Computed values

Compound  System  Method  Remark  Activation free energy at 25 °C (largest rise from the reactants or any earlier minimum) [kJ mol⁻¹]  log10 k (Eyring, per bond, k in s⁻¹, 25 °C, 1 M preassociated etchant)
Si–O bond-breaking reaction of SiF3-OHf(OH)3 (a molecular model of hafnium silicate) with HF and H3O⁺ acting together in water  associative mechanism, 3 additional explicit waters, preformed etchant complex at 1 mol/L  PBE0-D3(BJ)/SMD//B3LYP-D4  this method missed its lab check; the metal has fewer neighbors than in many solids, so may react far more easily than its film; the metal may hold too few waters; forms with a further bridge, which can be much lower, were left out  42.9  5.3